When a surface Ru atom (bonded to 9 Ru, and to O of the adsorbate; 0.1 Å above the adsorbate-free surface's top heavy atom) beside intact adsorbed acetic acid on uncovered (0001) face of ruthenium (adsorbed at a surface density of 0.99 × 10¹⁴ per cm²) is calculated with PBEsol ΔSCF on r²SCAN+rVV10 geometries, the Ru 3d5/2 binding energy (referenced to the Fermi level, calibrated to one measured line) is 279.89 eV and the Ru 3d5/2 CLS relative to the substrate component is -0.10 eV.